First-principles data

compound & symmetry & case & theory & net magnetic moment of the simulation cell (spin only) [μ_B] & maximum local spin moment [μ_B] \\
\hline
SrNb2O6 & C2/m & Cl substituting for O (site 1 of 3), 1 in 18 & DFT (LDA) & 1 & 0.620 \\